When the reaction O-H* + Hf(NMe2)4 → O-Hf(NMe2)3* + HNMe2 (Hf(NMe2)4 = tetrakis(dimethylamido)hafnium) at a full inhibitor layer of methanesulfonic acid (bound by MeSO3H + OH* → CH3SO3* + H2O; 4.2 per nm²) on a-HfO₂ slab with 6.7 surface OH per nm² (lateral cell area 1.19 nm², under 10 Pa of gas) is calculated with transition-state theory on optB88-vdW//r2SCAN+rVV10 (remark: not checked against measurements; a surface atom is drawn up, over an unknown barrier; from a constrained structure, not a true saddle; one patch of a glass that a learned potential made; the top may be a constrained point on the way into the layer; with estimated vibrations), the Arrhenius activation energy of the reaction from the adsorbed state (250 °C) is 1.26 eV, the log10 of the rate constant of the reaction from the adsorbed state in s⁻¹ (250 °C) is 1.0 and the log10 of the reaction probability per collision (250 °C) is -15.4.

We ran r2SCAN-D4//ωB97X-D3(BJ) on the unimolecular decomposition of CH₃CF₂(g) to CH₃CF(g) and F(g) (parent molecule: 1,1-difluoroethyl radical) (remark: not checked against measurements) and found that its bond dissociation energy at 0 K is 4.99 eV.

When thermal ALD of TaSi2 on Si-terminated TaSi2(10-12) from TaCp(CO)4, then SiCl4, then H2 (doses: 10 Pa for 2 s then 100 Pa for 10 s then 100 Pa for 10 s, with 5 s purges) is calculated with a mean-field microkinetic model on rev-vdW-DF2 (worse than guessing on published processes) (remark: this model missed its lab check; the model has no sink for the precursor's carbon, so any that stays limits growth; saturation is unsure, as dense layers rebuild the surface; no growth of TaSi2, with solid SiC favoured; that may be false, as this functional puts deposition too far uphill), the net Si growth per cycle (300 °C) is 0.00 atoms/nm² and the net Ta growth per cycle (300 °C) is 0.00 atoms/nm².

When Ru incorporated on the Al sublattice in alpha-Al₂O₃ (R3̄c, #167) (charge state -1) is calculated with r2SCAN, the on-site force constant of Ru (softest direction) is 34.3 eV/Å², the on-site force constant of Ru (intermediate direction) is 36.0 eV/Å² and the on-site force constant of Ru (stiffest direction) is 36.0 eV/Å².

We ran PBE0-D3(BJ) on the gas-phase reaction TiCl(OMe)3 → Ti(OMe)3 + Cl and found that its Ti-Cl distance to the leaving ligand in the reactant is 2.241 Å, its total Wiberg-Mayer bond order to the leaving ligand is 0.83, its relaxed force constant of the bond that breaks is 212 N/m, its Bader charge on the leaving ligand in the reactant is -0.65 e and its electronic dissociation energy to unrelaxed fragments is 469 kJ/mol.

When polar orthorhombic (Pca21) Hf₀.₅Zr₀.₅O₂ with Al on 6.25% of the cation sites and compensating vacancies on 1.56% of the O sites ((001) film, +2% biaxial strain, Hf₁₅Zr₁₅Al₂O₆₃ SQS cell, homogeneous polarization switching via Pbcm with O crossing the cation planes) is calculated with PBEsol (remark: the same calculation in r2SCAN+rVV10 missed its lab check; real films switch at far lower fields), the intrinsic coercive field from the path's steepest slope (forward) is 18.2 MV/cm and the intrinsic coercive field from the path's steepest slope (backward) is 15.7 MV/cm.

When a substitutional Ag dopant in Si (charge state +1) is calculated with PBEsol (remark: rough, as its electronic state depends on the k-points), the distance from Ag to Si (the 4 nearest Si) is 2.45 Å.

When an O atom (bonded to 3 In and 1 Zn; 3.23 Å from the defect) at interstitial H (charge -1; as H on metal; nearest metals In at 1.8 Å, Zn at 1.8 Å, Ga at 2.8 Å, In at 2.9 Å and Zn at 3.0 Å) in amorphous 4:2:3 indium-gallium-zinc oxide is calculated with LAK on r2SCAN geometries (remark: such values missed their lab check; a learned potential made the glass; usually not the lowest form at this charge), the quadrupole coupling C_Q of ¹⁷O is 1.58 MHz.

We ran PBEsol on the hcp Ru(0001) / C11b Re2Al(103) junction (listed from the bottom up, matched at 18:6 surface cells, strained by up to 2.8%, close-packed rows parallel) (remark: the same calculation in r2SCAN missed its lab check; an idealized interface; a lower structure may exist) and found that its work of adhesion (between the lower Ru and the upper Re2Al) is 5.44 J/m².

We ran PBEsol + transition-state theory with r2SCAN vibrations on the Si adatom on Si-terminated R-3m CaSi2(0001) (ideal cut, lowest-energy termination) (remark: the same calculation in r2SCAN missed its lab check on pure metals' adatoms; this ideal face wouldn't be stable in equilibrium) and found that its log10 of the defect's own diffusion coefficient in cm²/s at 300 °C is -9.6.

When Si–Si bond scission by OH⁻ in water for the silicon model cluster Si(SiH₃)₂F–SiH₃ (3 additional explicit water molecules, 1 M etchant, associative mechanism) is calculated with DLPNO-CCSD(T)/CBS//B3LYP-D4 plus ωB97M-V/SMD solvation (remark: this method missed its lab check; no saddle was found, so a constrained structure stands in for it), the Gibbs energy of the second transition state relative to the separated reactants (Si-Si breaks, 25 °C) is 22.3 kJ/mol.

We ran a collision-limit estimate on ωB97M(2)//PBE0-D3(BJ) on the gas-phase reaction W(OH)5 → W(OH)4 + OH (remark: not checked against measurements) and found that its log10 of an upper bound on the high-pressure rate constant in s⁻¹ (200 °C) is -25.9, its log10 of an upper bound on the high-pressure rate constant in s⁻¹ (300 °C) is -18.3 and its log10 of an upper bound on the high-pressure rate constant in s⁻¹ (400 °C) is -12.9.

When the second transition state of Si-O bond breaking during aqueous etching of SiO₂ with HCl (modeled by the Si(OSiH₃)₂F-OSiH₃ cluster) (3 further explicit waters, etchant at 1 mol/L, its parts already together, associative path; at this point: Si-O breaks and H transfer) is calculated with B3LYP-D4/C-PCM, the Si-O distance (bond to the leaving group) is 2.289 Å and the magnitude of the imaginary frequency is 146 cm-1.

When the reaction Cu* + 2 Cl* + H2(g) → Cu vacancy + CuHCl(g) + HCl(g) at a top Cu atom (originally bonded to 4 Cl) on CuCl2(001) (1.67 nm² cell) is calculated with RPBE//r2SCAN+rVV10 (remark: r2SCAN+rVV10 missed its lab check on which materials etch; a lower magnetic state may exist; its electronic state is in doubt), the overall reaction energy per atom removed is 2.40 eV.

We ran RPBE+D4 on C at the coincidence interface of Cu(111) with two sheets of graphene (one solute atom per 0.66 nm², matched at 12:13 surface cells, rotated by 16.1°, graphene strained by -1.5% and -1.5%) (remark: the same calculation in r2SCAN missed its lab check; an idealized interface, with no sites tried inside the graphene) and found that its Rice-Wang change in the work of separation per solute atom (negative if embrittling) (solute on the Cu fracture surface) is 0.02 eV.

When an O atom (neighbours Zn at 1.91 Å (which has 4 O), Zn at 2.03 Å (5 O), In at 2.16 Å (6 O), Zn at 2.28 Å (5 O)) in amorphous 3:1:1 indium-gallium-zinc oxide (pristine, quenched model 1, 1 eV broadening, energies calibrated against the measured ZnO peak) is calculated with r2SCAN with half a core hole (remark: such values missed their lab check; a learned potential made the glass), the peak energy of the O K-edge absorption (5th of 5 peaks) is 545.8 eV.